Calculated properties

reaction Ru(EtCp)2* → Ru(cyclo[C(CH2CH3)CCHCHCH])(EtCp)* + H* on Ru(10-15) precovered with 5.9 CO per nm², 1.69 nm² surface supercell | harmonic transition-state theory on RPBE//rev-vdW-DF2 (remark: the barrier may be too low, as DFT didn't follow the whole path; any barrier to entering the layer is left out; may be too fast, as any rise to the separated fragments isn't counted) | decadic logarithm of the reactive sticking coefficient at 300 °C in the absence of blocking by the layer: -13.3
CH$_{3}$OH* → CH$_{2}$OH* + H* on Mo(110) already carrying 1.8 × 10¹⁴ CH$_{2}$CHCHCH$_{2}$/cm², 1.12 nm² surface supercell | harmonic transition-state theory on RPBE//rev-vdW-DF2 (remark: the layer has a lower arrangement that the search missed; any barrier to entering the layer is left out) | decadic logarithm of the reactive sticking coefficient at 300 °C in the absence of blocking by the layer: -11.2
reaction Rh(C2H4)2(Cp)* → Rh(cyclo[CCHCHCHCH])(C2H4)2* + H* on Rh(100) | harmonic transition-state theory on RPBE//rev-vdW-DF2 (remark: the barrier may be far too high, as the path may not begin at the reactant's lowest pose) | log10 of the reaction probability per incident gas molecule at 300 °C: -2.7